Pt2Ni12Si7 (P-6), neutral Pt vacancy (site 1 of 2), 42-atom cell | r²SCAN+rVV10+SOC | density of states N(E) averaged over approximately E_F ± 0.4 eV: 0.428 states/eV per atom
Ga6NP2As3 (C2) | HSE06 | calculated largest gap near E_F: 1.203 eV | calculated E_gap (HOMO-LUMO): 1.203 eV
Al₈CuIr₂Pt (P422, No. 89), neutral Ir vacancy (next to 8 Al and 2 Cu), 24-atom host supercell, chemical potentials taken from the elemental phases | PBEsol | formation energy E_f: 2.66 eV
Ir₃MoTi₄ (I4/mmm, No. 139) | HSE06 (remark: doubtful: it includes the strain energy of another functional's geometry) | formation energy from the elements: -0.94 eV/atom
CaCdCs₂I₆ (P3̄m1, No. 164), (101̄0) slab, slab thickness = 21.4 Å | r²SCAN | E_vac − E_CBM: 2.85 eV
HOSeY (P2₁/m, No. 11), (010) slab, slab thickness = 11.8 Å | LDA | ionization potential: 5.08 eV
Au₈Cu₂Mn (C2/m, No. 12), (110) slab, slab thickness = 7.7 Å | PBEsol | density of states N(E) averaged over approximately E_F ± 0.2 eV: 0.377 states/eV per atom | spin polarisation in the vicinity of the Fermi level: -9.67 %
Ta3NbSeS11 (Pm) | r²SCAN+D3(BJ) | formation energy from the elements: -1.01 eV/atom
AsPtSr (P6̄m2, No. 187), (112̄0) slab, slab thickness = 8.5 Å | HSEsol | density of states N(E) averaged over approximately E_F ± 0.2 eV: 0.560 states/eV per atom
CZr₂ (R3̄m, No. 166), (112̄0) slab, slab thickness = 8.3 Å | PBEsol | γ_surf: 2.64 J/m²
AsS (C2/m, No. 12), Br dopant on a S site, site fraction 1/24 | HSE06+D3(BJ) | ΔE_sub: 1.37 eV
AlNTi (I4̄m2, No. 119) | PET-MAD-S 1.6 (machine-learned potential) (remark: without LO-TO splitting) | highest Γ-point phonon frequency: 675 cm^-1
Co₃MoRu₆ (P3m1, No. 156) | WC | density of states N(E) averaged over approximately E_F ± 0.4 eV: 1.037 states/eV per atom | spin polarisation in the vicinity of the Fermi level: -7.93 % | highest spin moment of any atom: 1.409 μB
InNiO₃ (R3c, No. 161), Cd dopant on a Ni site, site fraction 1/8 | PBEsol+DMFT | max. long-lived d moment (PM state): 1.644 μB | largest instantaneous d-shell magnetic moment: 1.775 μB
H₂O₅V₂ (C2/m, No. 12) | r²SCAN+D3(BJ) | total magnetic moment per atom: 0.22 Bohr magnetons per atom
CGe₂Mn₂Zr₂ (I4/mmm, No. 139) | MACE-MPA-0 (machine-learned potential) | softest optical mode frequency at q = 0 (negative if unstable): 92.73 cm^-1
W2S2SeTe (P3m1), neutral S vacancy (site 3 of 4), 36-atom cell, from the pure elements | rVV10 | formation energy E_f: 3.63 eV
ordered Ta₂.₅Nb₁.₅CN (P3m1, No. 156), Hf dopant on a Nb site (site 1 of 3), site fraction 1/12 | HSE06 | density of states N(E) averaged over approximately E_F ± 0.4 eV: 0.311 states/eV per atom
HfSSe₃Sn (Pm, No. 6) | r²SCAN+D3(BJ) | average interlayer spacing: 6.159 Å
Cd5Hg2Se7 (P1), neutral Hg-on-Cd antisite (site 3 of 5), 28-atom cell, from the pure elements | PBEsol | formation energy E_f: 0.73 eV
N₄TaW₃ (P6̄m2, No. 187), (112̄0) slab, slab thickness = 7.2 Å | LDA (remark: doubtful: it includes the strain energy of another functional's geometry) | γ_surf: 2.72 J/m²
O₂Sc₄Sn₃Y₂ (I4/mmm, No. 139), Ge dopant on a Sn site (8-fold site), site fraction 1/9 | r²SCAN | density of states N(E) averaged over approximately E_F ± 0.4 eV: 0.498 states/eV per atom
CoV₁₁ (Immm, No. 71), (001) slab, slab thickness = 18.4 Å | r²SCAN | ⟨d_NN⟩: 2.482 Å | geometric slab thickness excluding atomic radii: 16.34 Å | minimum nearest-neighbour distance: 2.412 Å
β-Ge₂Mo, Fe dopant on a Ge site, site fraction 1/18 | LDA | density of states N(E) averaged over approximately E_F ± 0.4 eV: 0.416 states/eV per atom | spin polarisation in the vicinity of the Fermi level: -13.16 % | total magnetic moment per cell: 3.977 μB | highest spin moment of any atom: 2.818 μB
Al₆CoCu₂Ru (P3m1, No. 156), (112̄0) slab, slab thickness = 6.1 Å | PBEsol | calculated energy gap: 0.00 eV
LaSiZn (I4̄m2, No. 119), neutral Zn vacancy, calculated in a cell of 30 atoms | SOGGA | density of states N(E) averaged over approximately E_F ± 0.4 eV: 0.591 states/eV per atom
Se₅SrY₄ (R3̄m, No. 166), Lu dopant on an Y site (site 2 of 2), with 6.25% lutetium | vdW-DF | density of states N(E) averaged over approximately E_F ± 0.4 eV: 0.418 states/eV per atom
BiCuSnTe₃ (P2₁/m, No. 11), (010) slab, slab thickness = 8.5 Å | PBEsol | ionization potential: 4.72 eV
Ga₃Rh (P4₂/mnm, No. 136), (100) slab, slab thickness = 9.7 Å | HSE06 | electron work function: 4.45 eV
Zn3S2Se (P31m), Sb substituting for Zn (next to 4 S), 16.7% Sb | HSE06 | calculated E_gap (HOMO-LUMO): 0.000 eV
Co₄Ge₄Zr₃ (C2/m, No. 12), Ni dopant on a Co site, site fraction 1/12 | LDA (remark: doubtful: it includes the strain energy of another functional's geometry) | ΔE_sub: -0.25 eV
MgPb₂SSe₂ (P3m1, No. 156), (112̄0) slab, slab thickness = 6.1 Å | r²SCAN | ionization potential: 4.84 eV